{"compound": "Cu3AsSe4", "space_group": "#31", "system": "(010) facet, 13.4 Å slab", "method": "DFT (r2SCAN)", "surface energy [J/m²]": 0.27}
{"compound": "In2Ga3Sb5", "space_group": "#119", "system": "(100) facet, 4.4 Å slab", "method": "PBEsol+D3", "remark": "doubtful: it includes the strain energy of another functional's geometry", "surface energy [J/m²]": 0.57}